DFT results

Task: estimate the SOGGA result for La₂Pd₆SnGe (C2/m) (remark: doubtful: it relaxed to a cell whose proportions differ from the given one's by over 8%).
Answer: E_f -0.68 eV/atom

Task: estimate the DFT (r2SCAN) result for BaN6 (P21/m).
Answer: E_f -0.24 eV/atom
In the lab, BaN6 (P21/m) shows a formation enthalpy of -22.3 kJ/mol (298.15 K).

Q: What does DFT (r2SCAN) give for Ba2AuIn3Al4 (P-4m2)?
A: The E_f is -0.42 eV/atom.

Q: What does SCAN give for SnSi8C (Cm) (remark: doubtful: it includes the strain energy of another functional's geometry)?
A: The E_f is 0.21 eV/atom.

Q: What does DFT-PBEsol give for SrLaPd2As2 (P-3m1)?
A: The E_f is -1.13 eV/atom.

Task: estimate the DFT (LDA) result for ScRuNiSi2 (I-4m2) (remark: doubtful: it includes the strain energy of another functional's geometry).
Answer: E_f -0.83 eV/atom

Q: What does DFT-PBEsol give for KRhTe₂ (P3̄m1)?
A: The E_f is -0.63 eV/atom.

Task: estimate the PET-MAD-S 1.6 (machine-learned potential) result for HfZr₃Re₈ (P3m1).
Answer: E_f -0.42 eV/atom

Task: estimate the r2SCAN+SOC result for Ta₃NbPd₈ (Immm) (remark: doubtful: it includes the strain energy of another functional's geometry).
Answer: E_f -0.44 eV/atom

Task: estimate the OFR2 result for HfZr₂N (Immm) (remark: doubtful: it includes the strain energy of another functional's geometry).
Answer: E_f -1.04 eV/atom

Q: What does hybrid DFT (HSE06) give for RuRh4Al5 (P4/mmm) (remark: doubtful: it includes the strain energy of another functional's geometry)?
A: The E_f is -1.29 eV/atom.

Task: estimate the TM result for TaPt₈ (I4/mmm).
Answer: E_f -0.41 eV/atom

Task: estimate the hybrid DFT (HSE06) result for Ag₄Sn (I4/m) (remark: doubtful: it includes the strain energy of another functional's geometry).
Answer: E_f -0.01 eV/atom

Task: estimate the DFT-PBEsol result for VFeP (Pnma).
Answer: E_f -0.92 eV/atom

Q: What does MS2 give for Cu₃ScAl₂SiSe₈ (P4̄) (remark: doubtful: it includes the strain energy of another functional's geometry)?
A: The E_f is -0.67 eV/atom.

Q: What does PET-OMat-S (machine-learned potential) give for ZrTaSi (I4/mmm)?
A: The E_f is -0.71 eV/atom.

Q: What does r2SCAN+SOC give for ZrTaW₂C₄ (P2₁/m) (remark: doubtful: it includes the strain energy of another functional's geometry)?
A: The E_f is -0.38 eV/atom.

Q: What does DFT (LDA) give for Ti₂NiZn₅ (I4/mmm) (remark: doubtful: it includes the strain energy of another functional's geometry)?
A: The E_f is -0.22 eV/atom.

Task: estimate the DFT (LDA) result for V2CAs2 (R-3m) (remark: doubtful: it includes the strain energy of another functional's geometry).
Answer: E_f -0.43 eV/atom

Task: estimate the hybrid DFT (HSE06) result for Cd₅Se₃Te₂ (Imm2).
Answer: E_f -0.68 eV/atom

Task: estimate the rev-vdW-DF2 result for Y₄Po₃Te (Pm3̄m).
Answer: E_f -1.06 eV/atom

Q: What does DFT-PBEsol give for Bi₄MoWO₁₂ (Cm)?
A: The E_f is -1.74 eV/atom.

Q: What does MACE-MPA-0 (machine-learned potential) give for Nb₂Co₃Al (P6₃/mmc)?
A: The E_f is -0.33 eV/atom.

Q: What does r2SCAN+SOC give for Pt₂SnBi (P6̄m2)?
A: The E_f is -0.33 eV/atom.